DFT (r2SCAN) run on orthorhombic Li2CdGeS2Te2 [No. 42] finished: CBM effective mass = 0.31 m0